Calculated properties

Q: What does HSE give for Ta<sub>i</sub> in zinc-blende GaAs in F-43m (charge +2, spin 3/2, about Td symmetry, nucleus: As with 4 Ga at 2.48 to 2.54 Å and 1 Ta at 2.84 Å, 2.84 Å from the atom with the most spin, mean of 6 alike) (remark: the isotropic part lacks core polarization; in a test radical the isotropic part was over 25% off the all-electron value)?
A: The Fermi contact hyperfine constant of ⁷⁵As is -2.17 MHz and the ⁷⁵As anisotropic HFCC (A∥ − A<sub>iso</sub>)/2 is 12.4 MHz.